Within r2SCAN on HSE06 geometries, F at an interstitial site complexed with Hf on the In site in bixbyite In2O3 [No. 206] (charge +1, spin 1/2, on the In site with 6 O at a mean 2.19 Å, about C1 symmetry, nucleus: In with 6 O at 2.09 to 2.23 Å, 2.13 Å from the atom with the most spin) (remark: a lower, rearranged state exists; the isotropic part lacks core polarization) is found to have a Fermi contact hyperfine parameter a of ¹¹⁵In of -91.7 MHz and a b(¹¹⁵In) (A∥ = a + 2b) of -2.53 MHz.